Calculated properties

- amorphous In-Zn oxide (In:Zn = 1:5), Zn atom (bonded to 4 O at 1.98 to 2.03 Å), defect-free, quenched sample 5: r²SCAN with semicore states (remark: such values missed their lab check; a learned potential made the glass) nuclear quadrupole coupling constant C_Q of ⁶⁷Zn 22.5 MHz
- amorphous Ga-Zn mixed oxide with a molar Ga-to-Zn ratio of 1:5, Zn atom (bonded to 4 O; 2.57 Å from the defect) at interstitial H (charge +1; as a hydroxyl; nearest metals Zn at 2.3 Å, Zn at 2.5 Å, Zn at 2.5 Å, Zn at 2.6 Å and Zn at 2.7 Å): r²SCAN (remark: such values missed their lab check; a learned potential made the glass) nuclear quadrupole coupling constant C_Q of ⁶⁷Zn -19.5 MHz, quadrupolar asymmetry parameter ηQ 0.81
- amorphous Ga-Zn oxide (Ga:Zn = 1:2), Zn atom (neighbours O at 1.92, 1.94 and 2.27 Å; H at 1.58 Å; nearest metal Zn at 2.73 Å; 1.58 Å from the defect) at interstitial H (charge -1; as H on metal; nearest metals Zn at 1.6 Å, Zn at 2.0 Å, Zn at 2.7 Å, Zn at 2.9 Å and Zn at 3.0 Å): HSE06 on r²SCAN geometries (remark: such values missed their lab check; a learned potential made the glass; usually not the lowest form at this charge; includes a lasting rearrangement of the glass) nuclear quadrupole coupling constant C_Q of ⁶⁷Zn 36.7 MHz, quadrupolar asymmetry parameter ηQ 0.84
- amorphous In-Zn mixed oxide with a molar In-to-Zn ratio of 1:2, Zn atom (bonded to 4 O; 3.40 Å from the defect) at an O vacancy holding one H (charge -1; as H on metal; the missing O was bonded to 3 Zn; nearest metals Zn at 1.7 Å, Zn at 1.7 Å, Zn at 2.8 Å, Zn at 3.1 Å and In at 3.1 Å): r²SCAN (remark: such values missed their lab check; a learned potential made the glass; it may ionize in a larger cell; metals trap two of the electrons, and in HSE06 such forms are almost never as stable as charge +1; includes a lasting rearrangement of the glass; the sign means little, as η is near 1) nuclear quadrupole coupling constant C_Q of ⁶⁷Zn -13.9 MHz, quadrupolar asymmetry parameter ηQ 0.93
- amorphous In-Zn oxide (In:Zn = 1:3), Zn atom (with a share of the trapped electrons; neighbours O at 1.98, 2.05 and 2.10 Å; nearest metal Zn at 2.45 Å; 4.29 Å from the defect) at interstitial H (charge -1; as a hydroxyl; nearest metals Zn at 2.4 Å, Zn at 2.4 Å, Zn at 2.7 Å, Zn at 2.8 Å and Zn at 2.9 Å): LAK on r²SCAN geometries (remark: such values missed their lab check; a learned potential made the glass; it may ionize in a larger cell; metals trap two of the electrons, and in HSE06 such forms are almost never as stable as charge +1; includes a lasting rearrangement of the glass) nuclear quadrupole coupling constant C_Q of ⁶⁷Zn 44.5 MHz, quadrupolar asymmetry parameter ηQ 0.15